With DFT-PBEsol, we obtain for MgNaSbI<sub>6</sub> [#149] (remark: doubtful) a CBM effective mass of 0.91 m_e.
With DFT-HSE06, we obtain for Ag<sub>2</sub>Rb<sub>5</sub>KBr<sub>4</sub> [#12] a CBM effective mass of 0.62 m_e.
Calculations on KHg2PSe4 [I222] with DFT-r2SCAN yield a CBM effective mass of 0.13 m_e.
With DFT-HSE06, we obtain for Pb<sub>2</sub>H<sub>6</sub>Zn [#14] a CBM effective mass of 0.31 m_e.
Calculations on Zn2HgS2Te [I-4m2] (at 3 GPa) with GLLB-SC yield a CBM effective mass of 0.11 m_e.
With DFT-r2SCAN, we obtain for ScLaMgO<sub>4</sub> [#39] (on the lattice of MgLaLuO4) a CBM effective mass of 1.11 m_e.
With r²SCAN+D3(BJ), we obtain for C10H10Au2Cl2N2S2 [P-1] (remark: doubtful) a CBM effective mass of 3.95 m_e.
Calculations on ZnCd<sub>3</sub>SeTe<sub>3</sub> [#156] with DFT-PBEsol yield a CBM effective mass of 0.06 m_e.
Calculations on Al<sub>2</sub>Ga<sub>2</sub>Te<sub>5</sub>Se [#1] with DFT-r2SCAN yield a CBM effective mass of 0.24 m_e.
Calculations on CsIF<sub>2</sub> [#194] with WC yield a CBM effective mass of 0.93 m_e.
Calculations on ZnSnSSe [#156] with TASK yield a CBM effective mass of 0.62 m_e.
Calculations on TiCl2 [Fmm2] (+1% biaxial strain in the (010) plane) with OFR2 (remark: doubtful) yield a CBM effective mass of 1.25 m_e.
Calculations on AuLaO<sub>2</sub> [#58] (+1.5% biaxial strain in the (010) plane) with optB88-vdW yield a CBM effective mass of 0.47 m_e.
Calculations on YNaGe2S4 [P2/m] with LAK yield a CBM effective mass of 0.65 m_e.
With DFT-PBEsol, we obtain for LiTiRhSn [F-43m] a CBM effective mass of 0.90 m_e.
With DFT (LDA), we obtain for Sn<sub>2</sub>BiScBa<sub>2</sub>O<sub>9</sub> [#65] a CBM effective mass of 0.58 m_e.
With r²SCAN+D3(BJ), we obtain for K2HgSiSSe3 [Cm] a CBM effective mass of 0.22 m_e.
Calculations on MgCd5ZnTe7 [R3m] (+1% uniaxial strain along [11-20]) with DFT-PBEsol yield a CBM effective mass of 0.08 m_e.
With DFT-r2SCAN, we obtain for LaTlS2 [R-3m] a CBM effective mass of 1.05 m_e.
Calculations on delafossite CuGaO2 [R-3m] (+1.5% uniaxial strain along [11-20]) with DFT-PBEsol yield a CBM effective mass of 0.47 m_e.
Calculations on C<sub>4</sub>H<sub>6</sub>N<sub>2</sub>Te<sub>3</sub> [#14] with r²SCAN+D4 yield a CBM effective mass of 2.63 m_e.
Calculations on orthorhombic SnSe [#62] (+2.4% shear strain between [100] and [010]) with DFT (LDA) yield a CBM effective mass of 0.10 m_e.
Calculations on monoclinic CuHgScTe3 [Cm] with PBEsol+U (remark: doubtful) yield a CBM effective mass of 0.83 m_e.
Calculations on ZnBaGe<sub>2</sub>O<sub>6</sub> [#148] with DFT-r2SCAN yield a CBM effective mass of 0.40 m_e.